First-principles data

[B3LYP] Au₃CsS₂ (P-3m1, no. 164) (remark: doubtful: the step to a band edge, which was taken from another method's bands, may not hold here): computed widest gap near the Fermi level = 3.870 eV, computed gap between filled and empty levels = 3.870 eV
[DFT-HSE06] zincblende ZnSe (F-43m, no. 216): computed widest gap near the Fermi level = 2.430 eV, computed gap between filled and empty levels = 2.430 eV; vs experimental value: band gap = 2.6 eV (300 K)